Calculated properties

[r²SCAN+U] Cu₃In₂GaO₆ in P6₃/mcm, #193: formation energy = -1.47 eV per atom
[r²SCAN+rVV10] Ag₄Sn in I4/m, #87: formation energy = 0.01 eV per atom
[r2SCAN] Mn3Bi in Cmcm: volume = 19.2 Å³ per atom
[r2SCAN] Ca₆Sn₂NF in Fm3̄m, #225, temperature: 600, carriers: holes, doping: 19: mobility of holes at 600 K by AMSET along the second-best axis = 137 cm²/(V s), share of polar phonons in the pure crystal's scattering of holes at 600 K = 98 %, rate at which polar phonons scatter holes in the pure crystal at 600 K = 68.2 per ps, mobility with 10¹⁹ holes per cm³ at 600 K by AMSET = 113 cm²/(V s), conductivity with 10¹⁹ holes per cm³ at 600 K by AMSET = 184 S/cm, peak power factor with holes at 600 K by AMSET along the best axis = 14.3 μW/(cm K²)
[r2SCAN] Mn₃FeGe₂ in Ibam, #72, (011) surface: work function = 4.46 eV
[HSE06] HgZn₂Se₃ in Cmc2₁, #36: calculated band gap = 1.45 eV
[r²SCAN+rVV10] Cd₄BeSe₅ in I4̄, #82, (310) surface: surface energy = 0.63 J/m²
[a fit to the RPA's screening (on r²SCAN's bands)] KCuMgSiS₄ in Pc, #7: inverse range of the screening = 1.23 Å⁻¹